Computed values

Within r²SCAN+rVV10, P substituting for N (site 4 of 5) in Hf8CN5 (P1) (1 in 10) is found to have a substitution energy of 2.86 eV.